Crystal & Space group & System & Theory & Range of ¹²¹Sb isomer shifts across sites [mm/s] & Quadrupole coupling eQV_zz of ¹²¹Sb [mm/s] \\
\hline
AcSbTe & P4/nmm & element: Sb & r2SCAN meta-GGA & 0.00 & 23.02 \\